First-principles data

1. D019 MoCo3: LDA average DOS within approximately ±0.4 eV of the Fermi level 1.016 states/eV per atom, DOS spin polarization near EF -1.68 %, largest on-site spin moment 0.191 μB
2. LaInSc2Te2 (P4mm): vdW-DF2 average DOS within approximately ±0.4 eV of the Fermi level 1.157 states/eV per atom
3. TaCo5 (#65): PBEsol+SOC average DOS within approximately ±0.4 eV of the Fermi level 1.117 states/eV per atom, largest on-site spin moment 1.296 μB, max. abs. orbital moment on a single atom 0.064 μB
4. WAl (#227): PBEsol average DOS within approximately ±0.4 eV of the Fermi level 0.338 states/eV per atom, isotropically averaged Drude plasma energy 3.131 eV, bulk resistivity × MFP, directional mean 27.17 10⁻¹⁶ Ω m², total-energy difference E − E_P4/nmm 67.80 meV/atom
5. MnReRh4Al6 (#139): vdW-DF-cx average DOS within approximately ±0.4 eV of the Fermi level 0.399 states/eV per atom, DOS spin polarization near EF -29.25 %, largest on-site spin moment 2.769 μB
6. Ag2ZnGa (Fmmm): SCAN average DOS within approximately ±0.4 eV of the Fermi level 0.274 states/eV per atom
7. ZnInAl3 (#8): PBEsol average DOS within approximately ±0.4 eV of the Fermi level 0.398 states/eV per atom
8. ScAl (P21/m): SG4 average DOS within approximately ±0.4 eV of the Fermi level 0.971 states/eV per atom
9. YHfB4 (#191), 2/2 superlattice: WC average DOS within approximately ±0.4 eV of the Fermi level 0.231 states/eV per atom
10. ordered Ba0.5Ca0.5NbB4 (#71): PBEsol average DOS within approximately ±0.4 eV of the Fermi level 0.271 states/eV per atom
11. Rh4NiIrAl6 (#139): TPSS average DOS within approximately ±0.4 eV of the Fermi level 0.390 states/eV per atom
12. NiAlIn (F-43m): r2SCAN (remark: doubtful) average DOS within approximately ±0.4 eV of the Fermi level 0.385 states/eV per atom
13. LuScTi4Co6 (#139): r2SCAN average DOS within approximately ±0.4 eV of the Fermi level 0.438 states/eV per atom, DOS spin polarization near EF 63.08 %, largest on-site spin moment 1.326 μB, ScTi2Co3–LuTi2Co3 mixing energy (P4/mmm endmembers as reference) -62.31 meV/atom
14. CdPbGe2P4 (#82): r2SCAN average DOS within approximately ±0.4 eV of the Fermi level 0.139 states/eV per atom, highest Gamma-point phonon wavenumber of the calculated cell 368.7 cm-1
15. MgAlIn2 (F222): TM average DOS within approximately ±0.4 eV of the Fermi level 0.404 states/eV per atom, MgIn3–MgAl3 mixing energy (I4/mmm endmembers as reference) 61.20 meV/atom
16. BaSr2ZrAl2O9 (#164), ε_biax = -0.5% in the (0001) plane: MS1 average DOS within approximately ±0.4 eV of the Fermi level 0.598 states/eV per atom
17. Ga3AlNSb2As (#6): r²SCAN+D4 average DOS within approximately ±0.4 eV of the Fermi level 0.100 states/eV per atom, Ga3AlNAs3–Ga3AlNSb3 mixing energy (Pm endmembers as reference) -5.052 meV/atom
18. TaFeNiAl (#119): PBEsol average DOS within approximately ±0.4 eV of the Fermi level 0.822 states/eV per atom, DOS spin polarization near EF -0.33 %, largest on-site spin moment 0.689 μB
19. Bi2Sn3As6 (#160): PBEsol average DOS within approximately ±0.4 eV of the Fermi level 0.281 states/eV per atom, Hill shear modulus 31.67 GPa, Hill Young's modulus EH 80.08 GPa, second-order elastic constant C11 105.5 GPa, second-order elastic constant C12 23.99 GPa, second-order elastic constant C13 44.62 GPa
20. Zr2AlC (#160): WC average DOS within approximately ±0.4 eV of the Fermi level 0.484 states/eV per atom
21. SnW4S3Se7 (P3m1): GFN1-xTB (tight binding) average DOS within approximately ±0.4 eV of the Fermi level 0.364 states/eV per atom, Hill shear modulus 32.52 GPa, Hill Young's modulus EH 84.26 GPa, second-order elastic constant C11 148.5 GPa, second-order elastic constant C12 15.42 GPa, second-order elastic constant C13 44.83 GPa
22. TaMnCrS6 (#8): PBEsol average DOS within approximately ±0.4 eV of the Fermi level 0.265 states/eV per atom, DOS spin polarization near EF 35.49 %, largest on-site spin moment 3.213 μB
23. PtTe5 (#10): HSE06 average DOS within approximately ±0.4 eV of the Fermi level 0.179 states/eV per atom
24. WPtS2Se2 (#12): r²SCAN+rVV10 average DOS within approximately ±0.4 eV of the Fermi level 0.334 states/eV per atom, highest Gamma-point phonon wavenumber of the calculated cell 356.0 cm-1